Computed values

r²SCAN+rVV10 predicts that a surface O atom (bonded to 3 Zr, and to O of the adsorbate; 0.6 Å below the adsorbate-free surface's top heavy atom) beside adsorbed atomic O on clean (-111) face of ZrO2 in the monoclinic phase (areal coverage of 0.75 per square nanometer) has a shortest O–Zr bond length of 2.26 angstrom, a longest O–Zr bond length of 2.29 angstrom and a length of the O–O bond to the adsorbate of 1.48 angstrom.